Calculated properties

According to r2SCAN+rVV10, the CaMg$_{2}$As$_{2}$(10$\bar{1}$1)/Zn$_{2}$SnO$_{4}$(001) [spinel (100)] interface has a work of interfacial separation of 1.48 J m⁻², a shortest interatomic distance across the interface of 2.00 angstrom and an interface dipole potential of -0.237 eV.
According to r2SCAN with HSE06 band edges, the Ti$_{3}$SiC$_{2}$/AlGaAs$_{2}$(001) contact (remark: this method failed a lab check: a barrier's change between two contacts on one III–V crystal; this method failed a lab check: a barrier's change between two nitrides or other such compounds on Si or Ge) has a Schottky barrier height for electrons of 0.717 eV and a Schottky barrier height for holes of 1.02 eV.
At the r2SCAN+rVV10 with HSE06 band edges level, the BaTiF$_{6}$(11$\bar{2}$0)/SrIn$_{2}$P$_{2}$(0001) interface shows a band offset VBM(film) − VBM(substrate) of -5.63 eV and a band offset CBM(film) − CBM(substrate) of 0.00813 eV.
At the r2SCAN+rVV10 level, a Bi(0001) contact to single-layer arsenene shows an unrelaxed interfacial cleavage energy of 0.314 J m⁻², an interfacial separation d$_{int}$ of 3.02 angstrom, a contact work function of 4.01 eV and a sheet-induced vacuum level shift of 0.112 eV.
At the r2SCAN+rVV10 level, Fm-3m Cu(111) on P-3m1 CaI2(0001) (remark: this method failed a lab check: work of separation) shows a work of interfacial separation of 0.362 J m⁻².
According to r2SCAN+rVV10, the Li(110)/PdAs$_{2}$(110) interface has a work of interfacial separation of 2.31 J m⁻², a shortest interatomic distance across the interface of 2.45 angstrom and a work function difference (film minus the substrate) of -1.57 eV.
At the r2SCAN meta-GGA level, Mg3Hf on amorphous HfO2 (remark: a learned potential made the glass) shows a vacuum work function of the electrode cleaved from the insulator of 3.45 eV.
At the r2SCAN+rVV10 level, the Cu$_{6}$Sn$_{5}$(100)/Os(0001) interface shows a work of interfacial separation of 3.27 J m⁻², a shortest interatomic distance across the interface of 2.53 angstrom and a work function difference (film minus the substrate) of -0.886 eV.
According to r2SCAN+rVV10, P4/nmm SrTiN2(001) on I-43m Li3NbO4(100) has a work of interfacial separation of 0.916 J m⁻², a shortest interatomic distance across the interface of 2.18 angstrom and an interface dipole potential of -1.77 eV.
According to r2SCAN+rVV10, the TiTe$_{2}$(0001)/CuTe(001) interface has a work of interfacial separation of 0.278 J m⁻², a shortest interatomic distance across the interface of 3.68 angstrom and a work function difference (film minus the substrate) of 0.383 eV.
At the r2SCAN+rVV10 with HSE06 band edges level, the Bi$_{2}$S$_{3}$(100)/Si(110) interface shows a band offset VBM(film) − VBM(substrate) of -1.47 eV and a band offset CBM(film) − CBM(substrate) of -0.960 eV.
At the r2SCAN+rVV10 level, the SnSe$_{2}$(0001)/BaTe(100) interface shows a work of interfacial separation of 0.342 J m⁻², a shortest interatomic distance across the interface of 3.44 angstrom and an interface dipole potential of 0.902 eV.
At the r2SCAN+rVV10 level, a RhTe$_{2}$ contact to single-layer HfSe$_{2}$ shows an unrelaxed interfacial cleavage energy of 0.279 J m⁻², an interfacial separation d$_{int}$ of 3.40 angstrom, a contact work function of 5.20 eV and a sheet-induced vacuum level shift of -0.107 eV.
At the r2SCAN+rVV10 with HSE06 band edges level, TiN(100) on a Mg$_{2}$NF(001) substrate (remark: this method failed a lab check: a barrier's change between two metals on one substrate) shows a Schottky barrier height for electrons of 0.270 eV and a Schottky barrier height for holes of 3.40 eV.
At the r2SCAN+rVV10 level, Pnma MoGe2(101) on C2/c Ta2O5(110) (remark: this method failed a lab check: work of separation) shows a work of interfacial separation of 1.39 J m⁻².
At the r2SCAN meta-GGA level, the Pt/a-HfSiO$_{4}$ interface (remark: a learned potential made the glass; this method failed a lab check: effective work function on HfO₂) shows an eWF of 5.32 eV.